First-principles data

crystal & case & functional & remark & free carriers per dopant in the host bands \\
\hline
Se-doped In2O3 (Ia-3, 4.8×10²⁰ cm⁻³, 1.04% of O sites substituted) & neutral dopants arranged periodically, fixed undoped r2SCAN cell, without spin-orbit interaction & r2SCAN & not checked against measurements & 0.00 \\